Q: What does PBEsol on r2SCAN geometries give for Sb substituting for Te at an intrinsic stacking fault (ISF) on (111) in ZnTe (space group #216) (net charge -1 e) (remark: not checked against measurements)?
A: The dopant segregation energy at the site closest to the fault plane, taken from the side of the polar fault with the lower dopant energy, negative values meaning segregation is favored is 0.026 eV and the dopant segregation energy at the most favorable site near the fault, taken from the side of the polar fault with the lower dopant energy, negative values meaning segregation is favored is 0.011 eV.

Q: What does r2SCAN-D4//ωB97X-D3(BJ) give for the gas-phase dissociative ionization e⁻ + InH3(SMe2) → InH3 + Me2S⁺ + 2 e⁻ (remark: not checked against measurements)?
A: The reaction threshold energy from thermochemistry at 0 K is 9.09 eV.

Q: What does DFT (PBEsol) give for a 180° domain wall on the (010) plane of Pca2_1 HfO2 (tetragonal mode keeps its sign, polar-layer registry shifted by half a unit cell, lattice strain of -3% in a and 0% in b, normal to the polar direction) (remark: not checked against measurements)?
A: The domain wall formation energy (DWE) is 357 mJ/m², the areal energy barrier for the whole domain wall to move by one step, oxygen not leaving its cation tetrahedron is 93.7 mJ/m² and the polarisation change across the wall, with oxygen remaining in its cation tetrahedron is 117.0 μC/cm2.

Q: What does LAK on r2SCAN geometries give for an O atom (bonded to 2 In, 1 Ga and 1 Zn; 3.37 Å from the defect) at interstitial H (charge -1; as a hydroxyl; nearest metals Zn at 2.3 Å, In at 2.5 Å, In at 2.6 Å, In at 2.7 Å and In at 2.9 Å) in a-InGaZnO4 (cooling rate 270 K/ps) (remark: such values missed their lab check; a learned potential made the glass; metals trap two of the electrons, and in HSE06 such forms are almost never as stable as charge +1)?
A: The ¹⁷O C_Q is 1.98 MHz.

Task: estimate the DFT (r2SCAN) result for an In atom (bonded to 5 O and 1 H; to 5 O without the defect; 1.98 Å from the defect) at interstitial H (charge -1; as H on metal; nearest metals In at 1.8 Å, In at 2.0 Å, Ga at 3.2 Å, In at 3.3 Å and Zn at 3.5 Å) in a-In–Ga–Zn–O with cation ratio In:Ga:Zn = 10:1:1 (remark: such values missed their lab check, which had only other elements; a learned potential made the glass; usually not the lowest form at this charge).
Answer: ¹¹⁵In quadrupolar coupling constant C_Q -156 MHz and quadrupolar asymmetry 0.78

Q: What does hybrid DFT (HSE06) give for oxygen vacancy (V_O) close to the interface between amorphous HfO2 and amorphous Al2O3 (a-HfO2 side, 5.2 Å from interface 2, site with 4 Hf nearest neighbors) (remark: one site in one model; the glass itself may hold the carrier; this method missed its lab check)?
A: The (-1/-2) charge transition level above the a-Al2O3 VBM is 4.92 eV and the separation between the amorphous Al2O3 conduction-band edge and the -1/-2 trap level, EC − Et is 0.52 eV.

Task: estimate the rev-vdW-DF2//r2SCAN+rVV10 result for the reaction HfCp(NMe2)3 → C11H22HfN3* + H* (by C-H scission; HfCp(NMe2)3 = (cyclopentadienyl)tris(dimethylamido)hafnium) at a full inhibitor layer of butylamine (bound by BuNH2 → C4H10N* + ½ H2; 2.5 per nm²) on clean ruthenium (0001) surface (cell footprint 1.57 nm²) (remark: not checked against measurements; the inhibitors move aside, over an unknown barrier).
Answer: apparent barrier (transition state vs. separated reactants) 0.63 eV, ETS − EIS, with the adsorbed state as initial state (IS) 1.36 eV, transition-state destabilization by the inhibitor (positive if raised), inhibited minus uninhibited surface at their respective best sites 2.96 eV and final-state energy with products adsorbed, relative to reactants at infinite separation -0.68 eV

Q: What does PBEsol ΔSCF on r2SCAN+rVV10 geometries give for a C atom (in C9H16HfN2; bonded to 3 H and N; one of 3 alike) of the adsorbed product of the step O-Hf(C5H5)(NMe2)2* + H → O-Hf(C5H5)(NMe2)(NMeCH2)* + H2 (earlier: HfCp(NMe2)3 binds at O-H and loses NMe2 as HNMe2) on (101)-oriented α-cristobalite SiO2 with a single-silanol surface concentration of 4.9 × 10¹⁴ cm⁻² (at a coverage of 0.61/nm²) (remark: not checked against measurements; the product may have lower forms)?
A: The XPS C 1s chemical shift referenced to C bonded to 3 H and one N in gaseous tris(dimethylamido)cyclopentadienylhafnium is 0.31 eV.

Q: What does DFT (r2SCAN) give for O diffusion along the Σ5 (210)[001] symmetric tilt grain boundary in bcc Mo (remark: this method missed its lab check)?
A: The interstitial O Em ∥ [001] is 0.82 eV and the interstitial O Em ∥ [1-20] is 1.74 eV.

Q: What does r2SCAN with semicore states give for an O atom (bonded to 2 In and 1 Ga at 1.82 to 2.34 Å) in a-In–Ga–Zn–O with cation ratio In:Ga:Zn = 4:1:1 (defect-free, melt-quenched sample 3) (remark: such values missed their lab check; a learned potential made the glass)?
A: The ¹⁷O C_Q is -3.84 MHz.

Q: What does hybrid DFT (HSE06) give for sulfur replacing oxygen (SO) in bixbyite In2O3 (lowest-energy structure taken separately for each charge) (remark: not checked against measurements)?
A: The Ω_rel at q = 0 is 13.9 Å3, the minimum dE_f/dε over defect orientations for biaxial tensile strain in the (001) plane, charge state 0 is -176 meV/%, the max. slope of formation energy vs. (001) biaxial tensile strain across orientational variants of the defect, charge 0 is -114 meV/%, the strain derivative of the defect formation energy for uniaxial stress along [110] (tensile strain positive), charge state 0, minimum over defect orientations is -103 meV/% and the dE_f/dε for uniaxial stress ∥ [110] (ε > 0 in tension, q = 0, max. over orientations) is -9 meV/%.

Q: What does rev-vdW-DF2 give for dissociation of adsorbed SiI4 into SiI3* and I* on Si-terminated TaSi2(10-12) (remark: not checked against measurements; the surface itself rearranges)?
A: The surface reaction energy ΔE, each adsorbate in its own cell is -1.72 eV.